Compound  Symmetry  System  Method  Remark  Result
BaCaLaNbO6  Cm  -  r2SCAN+D3(BJ)-ATM  -  V/N 15.1 Å3/atom
WTe3Se8  R-3m  -  rVV10  -  V/N 28.2 Å3/atom
SnGeSi4  Imm2  P = 2 GPa  r²SCAN  -  calculated E_gap 0.44 eV
ordered Mg0.5Zn0.5Al2O4  R3m  -  r²SCAN  -  directional harmonic mean hole mass ⟨1/m_h*⟩⁻¹ 1.340 m₀
Rb2Se  Fdd2  keeping the Cs2Se lattice  GGA-PBEsol  -  mean high-frequency relative permittivity 3.662; zero-frequency electronic refractive index (directional average) 1.913; min. optical phonon freq. at Γ (imag. as negative) 13.89 cm-1
MgZrIrIn  F-43m  +1.5% uniaxial strain along [110]  r²SCAN  without LO-TO splitting  highest optical phonon frequency at Γ 297 cm-1
ordered SiTe1.5S0.5  Cm  -  RPA@r2SCAN  -  E_f -0.24 eV atom⁻¹
ScGaAl2N4  P3m1  -  MACE-MPA-0 (machine-learned potential)  -  E_f -1.22 eV atom⁻¹